Calculated properties

B19 MoPt, -0.5% uniaxial strain along [001] by MEAM (force field) (remark: without LO-TO splitting) => highest phonon wavenumber at q = 0 (without LO–TO splitting) 340 cm-1